Calculated properties

PBEsol run on orthorhombic Zn2BeS2Te in Imm2, (010)-oriented surface, film thickness 5.9 Å finished: valence band maximum below the vacuum level = 4.94 eV